DFT results

crystal	space group	method	result	experiment
monoclinic La2O5C	C2/c	r2SCAN	linear strain along a (%) per 1% increase in volume 0.42; relative change in lattice constant b (%) for a volume expansion of 1% 0.41; % change in c per 1% change in cell volume 0.19	-
4H-ZnS	P6_3mc	r2SCAN	position of the strongest Raman peak 277 cm^-1; percentage of the total Raman spectral area in the strongest line 36; Raman scattering efficiency S of the strongest mode 15 ×10⁻⁹ per cm per sr; total Raman scattering efficiency 43 ×10⁻⁹ per cm per sr; Tr(ε_∞)/3 5.41	ZnS (phase not stated): electronic permittivity = 5